Simulation summary

Q: What does PBEsol give for substitutional Rb on the Ba site in Ba$_{2}$PbB$_{6}$O$_{12}$ in R$\bar{3}$ (1 of 4 replaced)?
A: The total spin magnetic moment of the cell is 1 μ_B and the maximum spin magnetic moment on a single atom is 0.200 μ_B.